At the r2SCAN+D3(BJ) level, CH3Cl3Sn (Pnma) (shear strain of +3.6% between the [001] and [010] directions) shows an electron effective mass of 0.74 m_e.
At the DFT-PBEsol level, SrTaNO2 (Ima2) shows a formation energy of -2.5 eV/atom.
At the DFT-r2SCAN level, double perovskite Ca3WO6 (+1.2% [100] uniaxial strain) shows a longest W–neighbour distance in the first coordination sphere of 1.943 Å and a strain averaged over the two transverse directions of -0.334 %.
At the SCAN+rVV10 level, HfTiFe4 (P-3m1) (remark: doubtful) shows a net spin moment of 1.2 μ_B/atom.